Simulation summary

compound; system; theory; remark; core-level Si 2p binding-energy shift (relative to the mean line inside the Si without the defect) [eV]
SiO2 on Si(111); "Si atom (bonded to 1 H at 1.50 Å, 1 O at 1.75 Å and 3 Si at 2.35 to 2.54 Å; bonded to the added H; 0.4 Å into the Si from the interface) at interstitial H (charge -1; 0.6 Å into the amorphous SiO2 from the interface) in a stack"; r2SCAN ΔSCF on HSE06 geometries; "atoms' shifts narrowly missed their lab check; one small model of the interface; the frozen core made Si's shifts 12% too large in test molecules"; 0.10